DFT results

crystal  space group  system  method  strain energy [meV per atom]  half-trace of the in-plane stress tensor (compression negative) [GPa]
Ba₂ZrTiO₆  P4/mmm, tetragonal  biaxially strained by +1% in the (110) plane  rigid-ion Morse (force field)  2.834  3.229